Calculated properties

OFR2 predicts that neutral antisite gold on the magnesium sublattice (Au_Mg) in MgAu5Al [P4/mmm] (supercell of 28 atoms) has a density of states within about 0.4 eV of the Fermi level of 0.304 states/eV per atom.

MVS gives ScSn3 [P63/mmc] a density of states within about 0.4 eV of the Fermi level of 0.562 states/eV per atom.